DFT results

At the r2SCAN level, CrGe3 in Cmmm, orthorhombic shows a net magnetization of 0.0 μB/atom.
At the r2SCAN level, Mg2Zn2SiN4 in I-42m, tetragonal shows a net magnetization of 0.0 μB/atom.
At the r2SCAN level, ZnGeSiO5 in R3, rhombohedral shows a net magnetization of 0.0 μB/atom.
According to r2SCAN+U, CrNbVO6 in P4_2nm, tetragonal has a net magnetization of 0.4 μB/atom.
At the r2SCAN level, SrAgAuGe in Pmm2 shows a net magnetization of 0.0 μB/atom.
According to r2SCAN+U, CuPdO2 in Pmna, orthorhombic has a net magnetization of 0.0 μB/atom.
At the r2SCAN level, AuGaZrO4 in C2/c, monoclinic shows a net magnetization of 0.0 μB/atom.
According to r2SCAN, V2O3 in Fddd has a net magnetization of 0.0 μB/atom.
At the r2SCAN level, Mn2Fe2Ir2AlB2 in Cmmm, orthorhombic (remark: the magnetic order is undecided) shows a net magnetization of 1.3 μB/atom.
At the HSE06+D3 level, Cu3SF in P31c, trigonal shows a net magnetization of 0.0 μB/atom.
At the r2SCAN+rVV10 level, Co2Sc2Se5 in C2/m, monoclinic shows a net magnetization of 0.0 μB/atom.
At the r2SCAN level, Sc2Tc2O7 in Fd-3m shows a net magnetization of 0.0 μB/atom.
At the r2SCAN+rVV10 level, YBiCo2Se5 in C2 shows a net magnetization of 0.0 μB/atom.
According to r2SCAN, AlBO3 in C2/m, monoclinic has a net magnetization of 0.0 μB/atom.
According to r2SCAN+U, CoAl2TiO6 in R-3m, rhombohedral (remark: the magnetic order is undecided) has a net magnetization of 0.3 μB/atom.
At the r2SCAN+U level, VOF in P2/m shows a net magnetization of 0.0 μB/atom.